With r2SCAN+rVV10, we obtain for initially bare α-quartz SiO2(0001), closed by siloxane bridges, after replacing 1.4 O per nm² by S (1.44 nm² cell) a back bonds broken per computational cell of 0. Calculations on initially bare W(110), after adsorbing 10.6 I per nm² (0.85 nm² cell) with r2SCAN+rVV10 (remark: a rebuilt layer, which a real surface needn't reach) yield a back bonds broken per computational cell of 5. Calculations on InP(110) slab, initially bare, with I surface coverage of 5.4 atoms per square nanometre (1.47 nm² cell) with r2SCAN+rVV10 (remark: a rebuilt layer, which a real surface needn't reach) yield a back bonds broken per computational cell of 8. Calculations on S-substituted amorphous InGaZnO₄ (7.7 O/nm² replaced, initially bare surface) (1.16 nm² cell) with r2SCAN+rVV10 (remark: a rebuilt layer, which a real surface needn't reach; one patch of a glass that a learned potential made; the slab may be too thin) yield a back bonds broken per computational cell of 5.